DFT results

[r²SCAN+SOC] Ba2SrIn in No. 123, Sn_In, 25% Sn substitution: density of states within about 0.4 eV of the Fermi level = 1.023 states/eV per atom
[PBEsol] MoNiB2 in No. 11, (010) facet, 7.6-Å-thick slab: work function = 5.00 eV
[PBEsol] Sc5Ir3 in No. 2, neutral H_i, 32-atom supercell, Sc-rich conditions: defect formation energy = -0.49 eV
[DD-r²SCANH] MgCd4S5 in No. 8, Cl_S (site 2 of 5), site fraction 1/15: computed widest gap near the Fermi level = 2.018 eV, computed gap between filled and empty levels = 0.000 eV
[LDA] CsAlTe2 in No. 15: computed smallest direct gap = 2.200 eV
[PET-MAD-S 1.6 (machine-learned potential)] TaWMo14 in No. 123, neutral Ta_Mo (site 5 of 5), 32-atom supercell, elemental reference states: defect formation energy = -0.31 eV
[r²SCAN+SOC] La2SbO2 in I4/mmm, (101) surface, 11.5 Å film (remark: doubtful: it includes the strain energy of another functional's geometry): surface energy = 0.74 J/m²
[HSE06] BaRhPd2Ga4 in No. 166: computed band gap = 0.00 eV
[HISS] Rb2CuAuCl2Br4 in No. 139: mean electron mass = 0.37 electron masses
[PBEsol+DMFT] NaMnSi2O6 in No. 15: largest lasting moment of a d shell in the paramagnet = 3.907 μB, largest instantaneous moment of a d shell = 3.979 μB
[r²SCAN] TiNb in No. 129, (110) facet, 6.9-Å-thick slab: density of states within about 0.2 eV of the Fermi level = 1.557 states/eV per atom
[HSE06] ScAlN2 in No. 10, Cd_Al (site 2 of 2), site fraction 1/6: computed gap between filled and empty levels = 0.000 eV
[PBEsol] TiSnS2Se2 in No. 8, As_S (site 3 of 3), site fraction 1/12: substitution energy = 1.34 eV
[HSEsol] anti-NiAs-type NbN, Si_Nb, site fraction 1/18: density of states within about 0.4 eV of the Fermi level = 0.172 states/eV per atom
[SevenNet-l3i5 (machine-learned potential)] ZrNiCuSi2 in No. 119: energy of formation = -0.67 eV per atom
[r²SCAN] InGa3Al2N6 in C2, O substituting for N (site 1 of 3), 1 in 18: computed widest gap near the Fermi level = 2.079 eV, computed gap between filled and empty levels = 0.000 eV
[HSE06] Ba2ThAg2Se5 in No. 12, Sr_Ba, site fraction 1/6 (remark: doubtful: it includes the strain energy of another functional's geometry): substitution energy = 0.42 eV
[PBEsol] NiAu in No. 129 (remark: doubtful): spin polarisation near the Fermi level = -60.15 %
[HSE06] Ruddlesden-Popper Ba2ZrO4 in No. 139, Pt_Zr, site fraction 1/5 (remark: doubtful: it includes the strain energy of another functional's geometry): substitution energy = 8.71 eV
[MS-B86bl] Nb6C3N in No. 146, B_C (site 1 of 3), site fraction 1/12 (remark: doubtful: it includes the strain energy of another functional's geometry): substitution energy = 0.46 eV
[PBEsol] PtBiSe in No. 198, Sb_Bi, site fraction 1/8: density of states within about 0.4 eV of the Fermi level = 0.428 states/eV per atom
[r²SCAN] Sc7Hf2 in No. 162, neutral H_i, 27-atom supercell, Sc-rich conditions: defect formation energy = -0.86 eV
[BEEF-vdW] LaZnPO in P4/nmm, (100) surface, 6.0 Å film: computed band gap = 0.80 eV [experimental value: bulk LaZnPO (P4/nmm): band gap 1.5 eV (approximate)]
[PBEsol] Ba3Au, (11-20) slab, ~14 Å thick, outermost Au replaced by Cu: work function = 2.46 eV
[WC] LaRh2NiB in No. 10, Co_Ni, site fraction 1/6: density of states within about 0.4 eV of the Fermi level = 0.268 states/eV per atom
[HSE06] Ga4Al2PAs5 in No. 146: computed band gap = 1.65 eV
[HSE06+D3(BJ)] CdI2-type NiO2, Ge_Ni, site fraction 1/9: computed widest gap near the Fermi level = 2.479 eV, computed gap between filled and empty levels = 2.479 eV
[HSE06] Nb6CN2 in P-31m, (10-10) surface, 4.6 Å film: computed band gap = 0.00 eV
[TM] Fe2TlS2 in I4/mmm, neutral S-on-Tl antisite, 25-atom cell, from the pure elements (remark: doubtful: it includes the strain energy of another functional's geometry): defect formation energy = 0.74 eV
[PBEsol] FeSi-type PdAl, Na_Pd, site fraction 1/16 (remark: doubtful): substitution energy = 3.02 eV
[MACE-MPA-0 (machine-learned potential)] Co2C in No. 58: bulk modulus = 167 GPa
[r²SCAN+D3(BJ)-ATM] InGa4Al2As7 in R3m, neutral As vacancy (site 3 of 7), 42-atom cell (remark: doubtful: the moment doesn't fit the electron count, so bands are partly filled on this k-mesh): computed gap between filled and empty levels = 0.000 eV